Simulation summary

According to optB88-vdW, BaTiN2 [P4/nmm] (remark: doubtful) has an electron effective mass m* of 0.26 m₀.
At the AM05 level, calcium zinc copper oxide (Ca$_4$ZnCuO$_6$) [C2/m] (remark: doubtful: the gap is so narrow that the bands may be inverted) shows an electron effective mass m* of 1.70 m₀.
According to MS1, indium scandium nitride (InScN$_2$) [I$\bar{4}$2d] has an electron effective mass m* of 0.44 m₀.
At the r²SCAN+D4 level, Cs5AgO2Te [P4/mmm] shows an electron effective mass m* of 0.59 m₀.
At the GAM level, Al$_2$Cu$_2$S$_2$TeSe [Cm] (remark: doubtful) shows an electron effective mass m* of 0.22 m₀.
According to WC, strontium gold phosphide (Sr$_2$AuP) [Fm$\bar{3}$m] has an electron effective mass m* of 0.13 m₀.
According to LMBJ, magnesium mercury sulfide (Mg$_3$HgS$_4$) [P$\bar{4}$3m] has an electron effective mass m* of 0.30 m₀.
According to DFT-LDA, barium cadmium oxide (BaCdO$_2$) [P3$_1$21] has an electron effective mass m* of 0.41 m₀.
At the DFT-LDA level, CsKAg$_2$ZrS$_4$ [P2] shows an electron effective mass m* of 0.37 m₀.
At the DFT-LDA level, LaGaOS$_2$ [Pca2$_1$] shows an electron effective mass m* of 1.25 m₀.
According to GGA-PBEsol, Na$_5$AuO$_2$Te [P4/mmm] has an electron effective mass m* of 0.83 m₀.
According to MN15-L, RbLi2As [R-3m] has an electron effective mass m* of 0.25 m₀.
According to GGA-PBEsol, In$_2$GaAlSb$_3$P [P1] (remark: doubtful: the gap is so narrow that the bands may be inverted) has an electron effective mass m* of 0.03 m₀.
At the SCAN level, RbKLaYO4 [P2/m] shows an electron effective mass m* of 0.67 m₀.
At the TASK level, LiGeP [R3m] shows an electron effective mass m* of 0.31 m₀.
According to DFT-LDA, Te$_2$As$_2$S [R$\bar{3}$m] has an electron effective mass m* of 0.09 m₀.
At the GGA-PBEsol level, copper indium scandium oxide (Cu$_3$In$_2$ScO$_6$) [C2/m] shows an electron effective mass m* of 0.63 m₀.
According to r²SCAN+D3(BJ), LiAlSe2 [No. 164] has an electron effective mass m* of 0.36 m₀.
According to SCAN+rVV10, RbMgP [P4/nmm] has an electron effective mass m* of 0.28 m₀.
At the r2SCAN meta-GGA level, lanthanum yttrium copper selenide (LaYCu$_2$Se$_4$) [P$\bar{3}$m1] shows an electron effective mass m* of 0.74 m₀.
At the rev-vdW-DF2 level, AlPSiS [P3m1] shows an electron effective mass m* of 0.50 m₀.
At the mBJ level, barium lutetium vanadium oxide (Ba$_2$LuVO$_6$) [Fm$\bar{3}$m] shows an electron effective mass m* of 1.38 m₀.
According to HSE06 hybrid DFT, Ca2Au2SeTeF2 [P4mm] has an electron effective mass m* of 0.25 m₀.
According to TM, strontium lead selenide (Sr$_3$PbSe$_4$) [P4/mmm] has an electron effective mass m* of 0.20 m₀.